L10 MnGa, (110) surface, film thickness 11.5 Å by DFT (PBEsol) => magnetic moment 1.43 μB per atom
Zr4CN3 (space group Pmmm), neutral C vacancy (VC), 32-atom simulation cell, with respect to the elemental phases by MACE-MPA-0 (machine-learned potential) => formation energy 1.79 eV
GeAsSe (space group Pnna), sheet, 3 layers by HSE06@PBE => ionization energy 6.05 eV
Ga3AlAs4 (space group P-4m2), Hg on the Ga site (HgGa) (site 2 of 2), +1% biaxial strain in the (001) plane, 1/12 doping by DFT (PBEsol) => substitution energy 1.43 eV
Zn3CdTeSe2S (space group Cm) by Stillinger-Weber (force field) => volume 24.7 Å³ per atom
Hf2ZrMoPb2 (space group C2/m), neutral Zr vacancy, 36-atom cell by PW91 => density of states within about 0.4 eV of the Fermi level 0.627 states/eV per atom
orthorhombic W2C, (010) surface, film thickness 9.1 Å by r2SCAN meta-GGA => density of states within about 0.2 eV of the Fermi level 0.485 states/eV per atom
W2Mo5, thin (0001)-oriented layer, approximately 13 Å thick, {111} in cubic notation by DFT (PBE) => density of states within about 0.2 eV of the Fermi level 0.791 states/eV per atom